compound; symmetry; system; method; remark; quadrupole coupling eQVzz/h of ⁹¹Zr [MHz]
monoclinic zirconium dioxide; P21/c, monoclinic; F-for-O substitution (F_O), charge 0, spin 1/2, on the O site with 3 Zr at a mean 2.09 Å, about C1 symmetry, nucleus: Zr with 7 O at 2.03 to 2.29 Å, 3.95 Å from the atom with the most spin; r2SCAN on HSE06 geometries; not checked against measurements; -27.6